First-principles data

HSE06 ΔSCF on r²SCAN+rVV10 geometries predicts that a surface Hf atom (bonded to 6 O, and to 2 F of the adsorbate; 1.3 Å below the adsorbate-free surface's top heavy atom) beside the adsorbed product of the step MoF6 → MoF5* + F* on bare monoclinic HfO2(-111) (coverage 0.76 per nm²) (remark: its lab check passed, but had no case like this; its calibration, in a metal, may not carry over; the product may have lower forms; less sure for a transition metal in a compound) has a core-level Hf 4f7/2 binding energy (from the vacuum level of the adsorbate-free surface, calibrated to one measured line) of 21.84 eV.
PBEsol ΔSCF on r²SCAN+rVV10 geometries predicts that a Hf atom (in C7H13HfN2; bonded to 2 N and 5 C, and to O of the surface) of the adsorbed product of the step O-Hf(C5H5)(NMe2)2* + NH3 → O-Hf(C5H5)(NH2)(NMe2)* + HNMe2 (earlier: HfCp(NMe2)3 binds at O-H and loses NMe2 as HNMe2) on silanol-terminated SiO₂ (α-cristobalite, (101) face) with 4.9 single ≡Si–OH sites per nm² (surface concentration Γ = 0.61 nm⁻²) (remark: its lab check passed, but had no case like this; its calibration, in a metal, may not carry over; the product may have lower forms; less sure for a transition metal in a compound) has a core-level Hf 4f7/2 binding energy (from the vacuum level of the adsorbate-free surface, calibrated to one measured line) of 21.42 eV.